{"compound": "tetragonal CuTaGe2", "space_group": "P4/nmm", "system": "neutral V_{Ge} (next to 4 Cu and 4 Ta), 32-atom supercell, elemental reference states", "method": "SG4", "remark": "doubtful: it includes the strain energy of another functional's geometry", "formation enthalpy [eV]": 2.17}
{"compound": "Mo3Ni2N", "space_group": "P4132", "system": "neutral Ni vacancy, 24-atom cell, from the pure elements", "method": "BEEF-vdW", "remark": "doubtful: it includes the strain energy of another functional's geometry", "formation enthalpy [eV]": 2.40}
{"compound": "ZrSn4S4Se6", "space_group": "P3m1", "system": "neutral Zr-on-Sn antisite (site 3 of 4), 45-atom cell, from the pure elements", "method": "mBEEF", "remark": "doubtful: it includes the strain energy of another functional's geometry", "formation enthalpy [eV]": -2.80}
{"compound": "orthorhombic Al4Pt2WTi", "space_group": "Pmm2", "system": "neutral V_{Al} (site 2 of 4), 32-atom supercell, elemental reference states", "method": "DFT (LDA)", "remark": "doubtful: it includes the strain energy of another functional's geometry", "formation enthalpy [eV]": 2.57}